Computed values

Y-doped, O-deficient tetragonal Hf$_{0.5}$Zr$_{0.5}$O$_{2}$ (P42/nmc) with Y on 6.25% of cation sites and compensating vacancies on 1.56% of O sites, clamped to the polar phase's (111) plane at +1% biaxial strain, in its own lowest orientation, one quasi-random Hf15Zr15Y2O63 cell | r2SCAN+rVV10 (remark: the tetragonal cell is distorted, and is tetragonal only on average) | mean Born effective charge of Y 3.96 e | mean Born effective charge of Hf 5.24 e | mean Born effective charge of Zr 5.34 e | mean Born effective charge of O -2.64 e
SiC in P6$_{3}$mc, B substituting for C at the Si-core basal-plane 90° Shockley partial, 4H polytype, Burgers vector 1/3⟨1-100⟩, line along ⟨11-20⟩, glide plane (0001), core structure: glide set, with the double-period reconstruction, one defect per 12.3 Å of line | r²SCAN | distance from B to its nearest atom (in the bulk, charge -1) 1.91 Å | Löwdin charge of B (in the bulk, charge -1) -1.15 e
hydroxylated β-Ga2O3(010), with 5.8 terminal OH and 5.8 bridging OH per nm², band of the antisymmetric Ga-O stretch of OH bonded to two Ga (mixed with the skeletal bend at OH bonded to two Ga; Ga-O stretch of OH bonded to Ga; 8 modes per cell), 1.4 nm² cell | GGA-PBEsol (remark: not checked against measurements; less sure, as it couples to atoms that were held; rough, from few k-points) | infrared intensity (per cell, summed over both in-plane directions) 1400 km/mol
wurtzite GaN in P6$_{3}$mc, Sn-vacancy pair (SnGa–VGa), charge -2, atom: N with 3 Ga at 1.84 to 1.85 Å, 2.1 Å from the defect | r²SCAN | Bader charge of N (ground state) -1.58 e | change in the Bader charge of N (from the perfect crystal) 0.03 e
gas-phase dissociative electron attachment e⁻ + SiCl2(NEtMe) → SiCl2 + NEtMe⁻ | PBE0-D3(BJ)//ωB97X-D3(BJ) (remark: not checked against measurements) | thermochemical threshold energy at 0 K 1.81 eV
B2 NiAl | GGA-PBEsol (remark: not checked against measurements) | product ρλ of resistivity and mean free path (constant mean free path) 7.25 ×10⁻¹⁶ Ω m²
amorphous TiO$_{2}$ surface with an OH density of 4.1 nm⁻², reaction MoCl5 → MoCl4* + Cl* at a full inhibitor layer of ethanol (bound by EtOH + OH* → C2H5O* + H2O; 4.1 per nm²), less one molecule per cell,, 1.46 nm² cell | r2SCAN+rVV10 (remark: not checked against measurements; from a constrained structure, not a true saddle; one patch of a glass that a learned potential made; the constraint may raise the top) | transition-state energy (relative to the separated reactants) -1.32 eV | activation barrier (from the adsorbed state) 0.21 eV | shift of the transition-state energy by the inhibitor (inhibited less uninhibited surface, each at its best site) 0.09 eV
SiI$_{3}$CH$_{3}$(a) → CH$_{3}$(a) + SiI$_{3}$(a) on the Si-terminated (111) surface of TiSi$_{2}$ with the C54 structure | harmonic transition-state theory on RPBE//rev-vdW-DF2 (remark: only an estimate, as no saddle converged) | log10 of the backward rate constant in s⁻¹ (300 °C, per site at unit coverages) -0.4 | log10 of the reaction probability per collision from the gas (300 °C) -19.7
O2 on S's site in free-standing monolayer 1T-SnS2 | HSE (remark: a lower bound, as the guest's own compounds aren't counted; not checked against measurements) | formation energy when neutral (Sn-rich, with O from O2 gas) -2.70 eV | formation energy when neutral (S-rich, with O from O2 gas) -2.02 eV
zinc blende AlN with Mg on 8.33% of the cation sites and O on 8.33% of the anion sites, stress-free, one quasi-random Al44Mg4N44O4 cell | DFT-LDA (remark: not checked against measurements) | lattice constant a 4.359 Å
HfO$_{2}$($\bar{1}$11) (monoclinic, hydroxylated, 2.3 terminal OH nm⁻² + 2.3 bridging OH nm⁻²), surface Hf atom (bonded to 6 O, and to N of the adsorbate; 1.7 Å below the adsorbate-free surface's top heavy atom) beside the adsorbed product of the step O-H* + O-Hf(NEtMe)3* → (O)2Hf(NEtMe)2* + HNEtMe (earlier: Hf(NEtMe)4 binds at O-H and loses NEtMe as HNEtMe), coverage 0.76 per nm² | HSE06 ΔSCF on r2SCAN+rVV10 geometries (remark: its lab check passed, but had no case like this; its calibration, in a metal, may not carry over; the product may have lower forms; less sure for a transition metal in a compound) | core-level Hf 4f7/2 binding energy (from the vacuum level of the adsorbate-free surface, calibrated to one measured line) 21.36 eV
ceria (CeO$_{2}$) in Fm$\bar{3}$m, C incorporated on the Ce sublattice (CCe), with the pure elements as reservoirs | r2SCAN with HSE06 band edges (remark: not checked against measurements) | formation energy with Fermi level in mid gap 9.85 eV | most stable charge with Fermi level in mid gap 0.00 e
methylated a-SiO$_{2}$ slab modeling SiOCH, bearing 2.8 Si-CH$_{3}$ groups and 1.4 OH groups per nm², reaction Hhfac → hfac* + H* (by O-H scission, opening one of the surface's Si-O bonds; Hhfac = hexafluoroacetylacetone (enol)), 1.45 nm² cell, gas at 10 Pa | transition-state theory on HSE06-D3(BJ)//r2SCAN+rVV10 (remark: r2SCAN+rVV10 missed its lab check on sticking probabilities; one patch of a glass that a learned potential made; the slab may have a lower form; with estimated vibrations) | log10 of the rate constant of the reaction from the adsorbed state in s⁻¹ (250 °C) -6.0
CuAl2 in I4/mcm, Mn on Al's site | RPBE + defect scattering theory (remark: not checked against measurements; the functionals differ widely) | residual resistivity in the dilute limit (averaged over directions) 5.38 μΩ cm per at.%
Co(CH3NC(CH3)NCH2) adsorbed on Al/Co-terminated CoAl(110) | RPBE//rev-vdW-DF2 (remark: the same calculation in rev-vdW-DF2 missed its lab check; the program warned about an electronic state) | formation energy (against Co(s), CH4(g), NH3(g) and H2(g)) 5.91 eV
HfO$_{2}$ on GaAs(001) with Ga termination, Hf atom (bonded to 7 O at 2.02 to 2.47 Å; 6.1 Å into the amorphous HfO2 from the interface) in a stack | HSE06 ΔSCF (remark: atoms' shifts narrowly missed their lab check; one small model of the interface; the frozen core made Hf's shifts 21% too large in test molecules) | core-level Hf 4f binding-energy shift (relative to the mean line inside the amorphous HfO2) 0.28 eV
homogeneous gas-phase protolytic reaction between NbF$_{5}$ and HCl producing NbClF$_{4}$ and HF | transition-state theory with Eckart tunneling on ωB97M-V//ωB97X-D3(BJ) (remark: this method missed its lab check on rates) | log10 of the reaction probability per collision (100 °C, high-pressure limit) -7.9 | log10 of the reaction probability per collision (200 °C, high-pressure limit) -7.0 | log10 of the reaction probability per collision (300 °C, high-pressure limit) -6.4 | log10 of the reaction probability per collision (400 °C, high-pressure limit) -6.0
an isolated pair of neutral Ir and Hg atoms, lowest electronic state found, relative to the separate atoms | scalar-relativistic r2SCAN (remark: not checked against measurements) | interaction energy (0.45 Å apart) 8066.1 eV | interaction energy (0.5 Å apart) 5593.6 eV | interaction energy (0.6 Å apart) 2892.9 eV | interaction energy (0.7 Å apart) 1613.4 eV | interaction energy (0.8 Å apart) 938.9 eV | interaction energy (0.9 Å apart) 564.4 eV
MoOCl$_{4}$ in P$\bar{1}$ | optB88-vdW//rev-vdW-DF2 (remark: not checked against measurements; has imaginary modes) | formation energy (from solid Mo and O₂ gas and Cl₂ gas) -1.31 eV/atom
Si–O bond cleavage in SiF$_{3}$-OSiH$_{3}$ (a cluster model of SiO$_{2}$) by aqueous F⁻ in the presence of NH$_{4}$⁺, 3 further explicit waters, etchant at 1 mol/L, its parts already together, associative path | r2SCAN-D4/SMD//B3LYP-D4 (remark: this method missed its lab check; no saddle was found, so a constrained structure stands in for it; in ωB97M-V/SMD it lies below a neighboring minimum, so is no barrier from that side) | Gibbs energy of the first transition state relative to the separated reactants (Si-F forms, 25 °C) 20.8 kJ/mol
the aqueous oxidation of the Si-Si bond of Si(OSiH3)(SiH3)2-SiH3 (a cluster model of silicon under its native oxide) by HO2⁻, 3 further explicit waters, etchant at 1 mol/L, multistep oxidation | PBE0-D3(BJ)/SMD//B3LYP-D4 (remark: this method missed its lab check) | Gibbs energy of the reactant complex relative to the separated reactants (25 °C) 23.3 kJ/mol | Gibbs energy of the first intermediate relative to the separated reactants (with the bond whole, 25 °C) 18.0 kJ/mol | Gibbs energy of the second transition state relative to the separated reactants (Si-O forms and Si-O breaks, 25 °C) 27.0 kJ/mol | Gibbs energy of the second intermediate relative to the separated reactants (adduct, 25 °C) 6.0 kJ/mol | Gibbs energy of the third transition state relative to the separated reactants (Si-O forms, Si-Si breaks and O-O breaks, 25 °C) 12.2 kJ/mol | Gibbs energy of the product complex relative to the separated reactants (25 °C) -500.3 kJ/mol
reduced-density amorphous InGaZnO$_{4}$ (ρ = 5.53 g cm⁻³), O atom (bonded to 1 In and 2 Ga; 1.68 Å from the defect) at interstitial H (charge +1; as a hydroxyl; nearest metals Ga at 2.4 Å, Ga at 2.5 Å, In at 2.7 Å, Ga at 2.8 Å and In at 3.5 Å) | LAK on r2SCAN geometries (remark: such values missed their lab check; a learned potential made the glass) | quadrupole coupling C_Q of ¹⁷O -3.05 MHz
the reaction cyclo[CH2CH2CH2CHCHCH]* → chd* + H* on Rh(211), chd: 1,3-cyclohexadiene | RPBE//rev-vdW-DF2 (remark: not checked against measurements) | reaction energy (each species adsorbed separately) -0.14 eV
O-O dimer formed by self-trapped holes (peroxide, defect charge +2) in an amorphous oxide with cation ratio In:Ga:Zn = 2:1:3, on atoms within a few Å of an O site at the top of the valence band, originally bonded to Zn at 1.89 Å, Zn at 1.92 Å, Zn at 1.96 Å, In at 2.11 Å | HISS (remark: a learned potential made the glass; not checked against measurements, and a related check on crystals missed; a single hole may be bound too weakly; one site in one model) | effective correlation energy U -1.79 eV
NiSi in Pnma, Cl migration by the interstitial mechanism, at rest Cl takes a site of Si and pushes that atom out | r2SCAN+rVV10 on rescaled r2SCAN geometries (remark: not checked against measurements; the small cell strains the interstitial, raising its energy; the small cell strains the saddle, raising its energy; an unconverged hop may be higher; a lower path may have been missed; reaching this path from the most stable site may cost more) | migration barrier for diffusion along [100] (without zero-point energy) 1.65 eV | migration barrier for diffusion along [100] (with zero-point energy from r2SCAN) 1.67 eV
In-Ga-Zn oxide (amorphous, 5:1:3 metal atomic ratio), Zn atom (bonded to 5 O; 3.97 Å from the defect) at an O vacancy (charge +2; the missing O was bonded to 1 Ga and 2 Zn; nearest metals Zn at 2.4 Å, Zn at 2.5 Å, Ga at 2.7 Å, In at 2.9 Å and Ga at 3.4 Å) | r²SCAN (remark: not checked against measurements; a learned potential made the glass; without the cell's charged background, about 0.2 eV higher per unit of positive charge; with the core hole its sign may differ) | initial-state Zn 1s binding-energy shift (relative to its element's mean in the defect-free film) 0.00 eV | initial-state Zn 1s binding-energy shift (relative to the same atom without the defect) 0.05 eV
β-Si$_{3}$N$_{4}$(0001) surface terminated with 6.0 OH nm⁻² and 6.0 NH nm⁻², reaction OH* + AcOH → OAc* + H2O (AcOH = acetic acid), 1.50 nm² cell | rev-vdW-DF2//r2SCAN+rVV10 (remark: not checked against measurements; the slab has a lower form) | reaction energy (from the separated reactants to the adsorbed products) -0.14 eV | reaction energy (from the separated reactants to the separated products) 0.00 eV | desorption energy of the gaseous product 0.15 eV
In-Ga-Zn oxide (amorphous, 2:1:1 metal atomic ratio), 99 O atoms, defect-free, quenched sample 6 | LAK on r2SCAN geometries (remark: such values missed their lab check; a learned potential made the glass) | mean size of the quadrupole coupling C_Q of ¹⁷O (over all) 3.21 MHz | mean size of the quadrupole coupling C_Q of ¹⁷O (over the 44 bonded to 3 metals) 4.16 MHz | mean size of the quadrupole coupling C_Q of ¹⁷O (over the 55 bonded to 4 metals) 2.45 MHz
Ag at the Σ5 (310)[001] symmetric tilt grain boundary in bcc Mo, most stable site, one solute atom per 0.78 nm² | r²SCAN | shortest Ag-Mo distance from the solute 2.66 Å | Bader charge of the Ag solute -0.56 e | Voronoi volume of the Ag solute 18.1 Å³
polar o-HfO$_{2}$ with 6.25% of the cations replaced by Cd and 3.12% of the O sites left vacant as compensation, stress-free, one quasi-random Hf30Cd2O62 cell, uniform polarization reversal with the polar and spacer layers swapping roles | DFT-LDA (remark: the same calculation in r2SCAN+rVV10 missed its lab check; real films switch at far lower fields) | intrinsic coercive field from the path's steepest slope (forward) 13.5 MV/cm | intrinsic coercive field from the path's steepest slope (backward) 8.0 MV/cm
pristine TiN(100), surface Ti atom (bonded to 5 N, and to N of the adsorbate; level with the adsorbate-free surface's top heavy atom; one of 3 alike) beside intact adsorbed HfCp(NMe2)3, coverage 0.86 per nm² | PBEsol ΔSCF on r2SCAN+rVV10 geometries (remark: its lab check passed, but had no case like this) | core-level Ti 2p3/2 binding-energy shift (relative to the substrate's own line) 0.13 eV
gaseous ZnHPh, name: hydrido(phenyl)zinc | ωB97M-V without VV10//ωB97X-D3(BJ) (remark: not checked against measurements) | mean static electronic polarizability 14.3 Å³